Computed values

Crystal	Case	Functional	Remark	Result
O vacancy with added NH near the interface of amorphous HfO2 on amorphous InGaZn4O7	0.6 Å from interface 1 on the amorphous InGaZn4O7 side	r²SCAN	one site in one model; a nearby site is lower; a lower state of another sort isn't counted; includes a wider rearrangement of the stack; a lower structure may be missing; the passivant doesn't stay bonded at the defect; an unsure charge correction; its depth differs with its charge; not checked against measurements	binding energy relative to an isolated NH radical (positive if bound) with the Fermi level at the valence band maximum of amorphous InGaZn4O7 6.74 eV; NH binding energy referenced to the isolated radical (Fermi level at the center of the amorphous InGaZn4O7 bandgap, positive if favorable) 4.10 eV
O vacancy–NH complex near the amorphous SiO2/amorphous InGaZnO4 interface (model 2)	5.7 Å from interface 2 on the amorphous SiO2 side	HSE	one site in one model; a lower state of another sort isn't counted; not checked against measurements	binding energy relative to an isolated NH radical (positive if bound) with the Fermi level at the valence band maximum of amorphous InGaZnO4 1.87 eV; NH binding energy referenced to the isolated radical (Fermi level at the center of the amorphous InGaZnO4 bandgap, positive if favorable) 4.50 eV
an O vacancy with added NH near the interface of monoclinic HfO2(001) on amorphous SiO2	0.7 Å into the monoclinic HfO2 from interface 1	r²SCAN	one site in one model; the passivant doesn't stay bonded at the defect; not checked against measurements	binding energy (positive if bound) relative to a free NH radical (Fermi level at the CBM of monoclinic HfO2) 7.40 eV